With DFT (PBEsol), we obtain for neutral Li in an interstitial position in AuGa5Te8 (P-42m) (28-atom cell) a largest shift of a host atom of 0.214 Å.
With DFT (r2SCAN), we obtain for a neutral Al interstitial in In3Al3PAs5 (R3) (24-atom cell) a largest shift of a host atom of 0.108 Å.
Calculations on a neutral H interstitial in BaMg4In8 (C2/m) (26-atom cell) with DFT (r2SCAN) yield a largest shift of a host atom of 0.158 Å.
With DFT (r2SCAN), we obtain for neutral H in an interstitial position in BaMnO8S2 (R-3) (36-atom cell) a largest shift of a host atom of 0.305 Å.
With DFT (r2SCAN), we obtain for a neutral F interstitial in In6AlP7 (R3m) (42-atom cell) a largest shift of a host atom of 0.317 Å.
Calculations on neutral interstitial Fe in FeNa4O3 (Cc) (48-atom cell) with DFT (PBEsol) yield a largest shift of a host atom of 2.513 Å.
With DFT (r2SCAN), we obtain for neutral interstitial Ga in CGaTi3 (Cmmm) (30-atom cell) a largest shift of a host atom of 0.537 Å.
With hybrid DFT (HSE06), we obtain for a neutral Se-on-S antisite defect in Ba2Cu2SSe2 (C2/m) (28-atom cell) a largest shift of a host atom of 0.110 Å.
Calculations on a neutral F interstitial in Rb2TcF6 (P-3m1) (27-atom cell) with DFT (r2SCAN) yield a largest shift of a host atom of 1.497 Å.
Calculations on the neutral Al vacancy in AlV7 (Cmmm) (32-atom cell) with DFT (r2SCAN) yield a largest shift of a host atom of 0.230 Å.
With DFT (r2SCAN), we obtain for a neutral Zr vacancy (17-fold site) in Zr5Sn3C (P63/mcm) (36-atom cell) a largest shift of a host atom of 0.122 Å.
With DFT (r2SCAN), we obtain for a neutral Ba interstitial in Ba2Pt6GaAs (R-3m) (30-atom cell) a largest shift of a host atom of 1.526 Å.
With DFT (r2SCAN), we obtain for a neutral O interstitial in Nb5S2 (I4/mmm) (35-atom cell) a largest shift of a host atom of 0.351 Å.
With DFT (r2SCAN), we obtain for neutral B in an interstitial position in AgCuHf2 (P4mm) (32-atom cell) a largest shift of a host atom of 0.315 Å.
Calculations on neutral H in an interstitial position in FeMn3Nb4 (Pmmm) (32-atom cell) with DFT (r2SCAN) yield a largest shift of a host atom of 0.167 Å.
Calculations on neutral interstitial Pt in BPt2 (Fddd) (24-atom cell) with DFT (r2SCAN) yield a largest shift of a host atom of 1.762 Å.